| Crystal | Space group | System | Functional | Remark | Result |
|---|---|---|---|---|---|
| a free-standing (110) film of 16 cation layers cut from rock salt (Fm-3m) AlN | - | bare | one-shot HSE06 on r²SCAN+rVV10 orbitals and geometries | this method missed its lab check; the k-mesh can miss a band edge | ionization energy (IE) from the bulk VBM to the mean vacuum level of the two faces 6.11 eV |
| Al3La2Ge4 | #64 | r²SCAN geometry, a < c < b setting | r²SCAN + Boltzmann transport with a constant relaxation time | this method missed its lab check on Hall coefficients for a constant mean free path; the mean Hall coefficient's sign depends on the scattering that is assumed; so anisotropic that a polycrystal's value can lie far from the mean | ordinary R_H at 295 K (H ∥ a, low-field limit, negative if electron-like) -2.33 ×10⁻¹⁰ m³/C; ordinary R_H at 295 K (H ∥ b, low-field limit, negative if electron-like) 5.28 ×10⁻¹⁰ m³/C; ordinary weak-field Hall coefficient at 295 K with the field along the c axis (negative for electron-like carriers) -2.52 ×10⁻¹⁰ m³/C; ordinary Hall effect (OHE) coefficient averaged over orientations at 295 K (weak field, negative for electrons) 0.145 ×10⁻¹⁰ m³/C |
| gallium-doped Al0.75Sc0.25N, hexagonal BN-like polymorph with planarity enforced, 50% cation-site doping | - | σ = 0, single SQS configuration, Ga24Sc12Al12N48 | DFT-LDA | - | cell parameter a 3.385 Å; cell parameter c 4.410 Å |
| Y-for-Hf substitution at the (100)-plane 180° ferroelectric domain wall in o-phase (Pca2_1) HfO2 | - | DW type: tetragonal pattern conserved with no polar-layer offset, charge: -1, defect position in nonpolar parent cell: (0.5, 0, 0.5), DW area per defect: 51 Å² | PBEsol on r²SCAN+rVV10 geometries | not checked against measurements; uncorrected for its images' field, which can attract the wall | absolute difference in defect energy between the two domains 0.000 eV |
| 1,3-dimethylimidazol-2-ylidene adsorbed on Si(100)-(2×1), with one OH and one H on each dimer, and every OH on the same side of the row | - | coverage 0.85 per nm², reacted: C5H9N2 (with H from the surface, unbound) | r²SCAN+rVV10 | not checked against measurements; other products may be lower | energy change on reactive adsorption of the gas-phase molecule (negative if exothermic) -1.25 eV |
| single Al atom on suspended 1H-MoS2 monolayer with a 21.8° 5-7 tilt grain boundary having S-S bonds | - | at the highest point of the minimum-energy path through the sheet | r²SCAN+rVV10 | the spin state depends on the k-mesh; the highest hop lies on one face, not in the crossing | m_Hirshfeld(Al) 0.01 μB; net spin moment 3 μB |
| nickel (Ni) | #225 | atomic S adsorbate on the (111)-oriented surface, surface: vicinal (557) (no reconstruction), step: type A (close-packed, square microfacet), terrace width: 12.0 Å, coverage: 1 S per 7.3 Å of step, site: terrace-center hcp, coordination: 3 terrace Ni | RPBE on rescaled PBEsol geometries | - | S magnetic moment 0.1 μB |
| the gas-phase dissociative electron attachment e⁻ + Hf(OMe)4(PH3) → Hf(OMe)3(PH3) + OCH3⁻ | - | - | ωB97M-V//ωB97X-D3(BJ) | not checked against measurements | thermochemical onset at 0 K 3.59 eV |
| bare amorphous InGaZnO4 substrate | - | Cl atom (in BCl2; bonded to B, and to Zn of the surface) of reacted BCl3 (split into BCl2 (on O and Zn) and Cl (on Ga)), 0.86 nm⁻² coverage | PBEsol ΔSCF on r²SCAN+rVV10 geometries | not checked against measurements; one small patch, and a learned potential made the glass; other products may be lower | Cl 2p3/2 core-level shift with respect to B-bound Cl in gaseous BCl3 -0.94 eV |
| gas-phase dissociative electron attachment e⁻ + GaMe2(OMe) → GaMe2⁻ + OCH3 | - | - | ωB97M-V//ωB97X-D3(BJ) | not checked against measurements | thermochemical onset at 0 K 3.04 eV |
| wurtzite zinc monoxide | #186 | complex formed by an In-on-Zn substitution and a Zn-site vacancy, charge 0, spin 1/2, about C1 symmetry, nucleus: Zn with 4 O at 1.96 to 1.98 Å, 4.8 Å from the atom with the most spin | HSE06 hybrid DFT | the isotropic part lacks core polarization | isotropic hyperfine coupling constant of ⁶⁷Zn -1.60 MHz; ⁶⁷Zn dipolar hyperfine coupling T (A∥ = a_iso + 2T) 0.31 MHz |
| wurtzite indium mononitride | #186 | F-on-N substitution, charge state +2, free-carrier scattering neglected, defect concentration 1 × 10²⁰ cm⁻³, T = 300 K, RTA | HSE06 (partly with r²SCAN force constants) + T-matrix and Boltzmann transport | the same calculation in r2SCAN missed its lab check on dopants that give free carriers; the defect's scattering is probably a little low | phonon frequency at 50% cumulative lattice thermal conductivity 1.4 THz; MFP below which phonons contribute 50% of the lattice thermal conductivity 610 nm |
| gas-phase dissociative ionization e⁻ + B(OiPr)3 → B(OiPr)2⁺ + OiPr + 2 e⁻ | - | - | r²SCAN-D4//ωB97X-D3(BJ) | not checked against measurements | thermochemical onset at 0 K 11.10 eV |
| α-quartz SiO2 | P3221 | B on Si's site next to interstitial Cu, charge -1, spin 1/2, about C2 symmetry, nucleus: Cu with 2 O at 2.07 Å and 1 Si at 2.34 Å, part of the defect and with the most spin | r²SCAN on HSE06 geometries | transition-metal guests' couplings missed their lab check; this charge is never the stable one; the orbital term is left out, and may be large | dipolar ⁶³Cu hyperfine coupling A_dip (A∥ = A_iso + 2A_dip) 31.9 MHz |
| Ag | Fm-3m | free-standing 0.47 nm diameter [111] nanowire, 7 atoms per repeat, 300 K, current along the wire | r2SCAN meta-GGA | not checked against measurements; magnetic here, unlike the bulk, perhaps spuriously; another spin state competes; very sensitive to the Fermi level | ballistic conductance for a Fermi level shift of -0.2 eV 1.40 G₀; ballistic conductance for a Fermi level shift of -0.1 eV 1.73 G₀; ballistic conductance for a Fermi level shift of +0.1 eV 1.01 G₀; ballistic conductance for a Fermi level shift of +0.2 eV 1.13 G₀ |
| atomic C adlayer on Al-terminated Al3Ta(110) | - | A = 1.4 nm² | rev-vdW-DF2 | the surface itself rearranges; lies above a mixture of thinner and denser layers in rev-vdW-DF2 | Φ(θ = 2.2 nm⁻²) 4.05 eV; average net Bader charge on each adsorbate at 2.2 nm^-2 -2.43 e; Φ(θ = 4.3 nm⁻²) 4.20 eV; Φ(θ = 6.5 nm⁻²) 4.28 eV; average net Bader charge on each adsorbate at 6.5 nm^-2 -2.52 e; Φ(θ = 8.6 nm⁻²) 4.21 eV |